hexagonal La2O3 [P-3m1], N on O's site next to Sr on La's site, charge +3, at a 4-fold site of O, C1 but nearly Cs symmetry, local vibrational mode: the highest of 3 by r²SCAN → fractional contribution of the defect's nitrogen atom to the kinetic energy of the mode 0.58, fractional contribution to the kinetic energy of the mode from one oxygen atom located 1.36 Å from the defect nitrogen 0.26, fractional contribution to the kinetic energy of the mode from one oxygen atom located 1.37 Å from the defect nitrogen 0.15, angle between the c axis and the displacement of the defect N atom 22 °
fluorinated α-Al2O3(0001) with 15.3×10¹⁴ F/cm², ligand transfer F* + CH3COCl → Cl* + CH3COF, which hands Cl to a top Al atom (originally bonded to 3 O and 3 F), 1.37 nm² cell by rev-vdW-DF2//r²SCAN+rVV10 (remark: not checked against measurements; a surface atom is also pulled from its site; the product has a lower form) → net reaction energy including product desorption, relative to the separated reactants 2.39 eV, desorption energy of the volatile product 0.42 eV
MoC [P-6m2, No. 187], vacancy-assisted rhodium migration, on Mo's site, paired with a vacancy of Mo by PBEsol on r²SCAN geometries (remark: not checked against measurements) → binding energy of the solute–vacancy pair (positive values mean binding) 0.48 eV
hydroxylated (101) face of α-cristobalite (SiO2) bearing 4.9 Q³ silanols per nm², etch step (*NH)SiF2(CH3) + HF(g) + NH3(g) → *NH2 + NH3(g) + SiF3(CH3)(g) (HF breaking the last Si-N back bond, with NH3 as the proton's relay), 1.63 nm² cell by r²SCAN+rVV10 (remark: not checked against measurements; a better way to the gas may need less) → combined desorption energy of the two volatile products 0.87 eV